Crystal	Symmetry	System	Functional	Result
rhombohedral AlInSe6Zn3	#146	+3% equibiaxial strain in (0001), other strain components zero	PBEsol	photon energy at which the absorption coefficient reaches 10 μm⁻¹ 2.654 eV; reflectance at 589 nm 26.27 %; index of refraction at 589 nm 3.084; imaginary part of the refractive index at 589 nm 0.227; index of refraction at 193 nm 1.911; imaginary part of the refractive index at 193 nm 2.223
TiS2O6	P-3m1	-	HSE06+D3(BJ)	photon energy at which the absorption coefficient reaches 10 μm⁻¹ 4.025 eV; reflectance at 589 nm 12.66 %; index of refraction at 589 nm 2.105; imaginary part of the refractive index at 589 nm 0.000; index of refraction at 193 nm 1.066; imaginary part of the refractive index at 193 nm 1.788
orthorhombic ordered Mg0.5Cd0.5Se	#38	-	HSE06	photon energy at which the absorption coefficient reaches 10 μm⁻¹ 3.692 eV; reflectance at 589 nm 15.75 %; index of refraction at 589 nm 2.316; imaginary part of the refractive index at 589 nm 0.000; index of refraction at 193 nm 2.473; imaginary part of the refractive index at 193 nm 1.496
CaCu2GeS4	I-42m	-	r2SCAN	photon energy at which the absorption coefficient reaches 10 μm⁻¹ 2.276 eV; reflectance at 589 nm 27.58 %; index of refraction at 589 nm 3.203; index of refraction at 193 nm 2.205; imaginary part of the refractive index at 193 nm 1.329
trigonal Bi2Ge2S5	#164	-	optPBE-vdW	photon energy at which the absorption coefficient reaches 10 μm⁻¹ 1.553 eV; reflectance at 589 nm 52.63 %; index of refraction at 589 nm 5.671; imaginary part of the refractive index at 589 nm 1.839; index of refraction at 193 nm 0.712; imaginary part of the refractive index at 193 nm 1.449
2H-silver aluminate	-	(11-20) in-plane biaxial strain of +2.4%	LDA	photon energy at which the absorption coefficient reaches 10 μm⁻¹ 2.815 eV; reflectance at 589 nm 21.89 %; index of refraction at 589 nm 2.758; imaginary part of the refractive index at 589 nm 0.000; index of refraction at 193 nm 0.926; imaginary part of the refractive index at 193 nm 0.761
rhombohedral AgCa2Cl6Li	#146	external pressure of 1 GPa	HSEsol	photon energy at which the absorption coefficient reaches 10 μm⁻¹ 6.426 eV; reflectance at 589 nm 7.546 %; index of refraction at 589 nm 1.758; imaginary part of the refractive index at 589 nm 0.000; index of refraction at 193 nm 2.312; imaginary part of the refractive index at 193 nm 0.141
Ti4Co3IrP4	P-43m	on the lattice of Ti4Co3IrAs4	evGW0@r2SCAN	photon energy at which the absorption coefficient reaches 10 μm⁻¹ 2.675 eV; reflectance at 589 nm 41.68 %; index of refraction at 589 nm 4.643; imaginary part of the refractive index at 589 nm 0.002; index of refraction at 193 nm 2.063; imaginary part of the refractive index at 193 nm 2.178